Simulation summary

At the WC level, ordered Cd0.5Hg0.5Te (Pmn2_1) (remark: doubtful: it includes the strain energy of another functional's geometry) shows an E_f of -0.2 eV per atom.